1. Ge(100)-(2×1), with one H on each dimer atom, etch step (*Ge)GeH3 + *Ge-H → *Ge + *Ge + GeH4(g) (GeH4 leaving, with a neighbour's H; once the site has reacted with 2 H2), 1.28 nm² cell: HSE06-D3(BJ)//r²SCAN+rVV10 (remark: not checked against measurements; the atom is taken from another neighbour than the equation's) reaction energy (to the separated products, at the best site found) 1.49 eV
2. beta-gallium oxide, Sn–Fe complex (Sn(Ga)–Fe(Ga)), charge +1, spin 5/2, on the Ga site with 6 O at a mean 2.00 Å and the Ga site with 6 O at a mean 2.00 Å, about C1 symmetry, nucleus: Fe with 6 O at 1.93 to 2.18 Å, part of the defect and with the most spin: r²SCAN on HSE06 geometries (remark: transition-metal guests' couplings missed their lab check; the orbital term is left out, and may be large) isotropic ⁵⁷Fe hyperfine coupling a -16.4 MHz, axial ⁵⁷Fe hyperfine coupling b (A∥ = a + 2b) 0.14 MHz
3. Sn_In near the a-Al2O3/a-In3GaZn2O8 interface, 0.0 Å into the amorphous Al2O3 from interface 1, at a site bonded to 5 O: DFT (r2SCAN) (remark: one site in one model; shallow levels aren't counted) stable charge across the gap of amorphous In3GaZn2O8 1 e
4. Al7GaN8 (Cm, monoclinic), Au replacing Al, an ordered alloy, on the 2a site with 4 N neighbours at a mean 1.90 Å, in the growth that favours it most, with chemical potentials relative to the elements of -0.17 eV for Au and -2.23 eV for Al: r²SCAN with HSE06 band edges (remark: an unsure finite-size correction; not checked against measurements) formation energy with Fermi level at valence band top (charge -3) 17.68 eV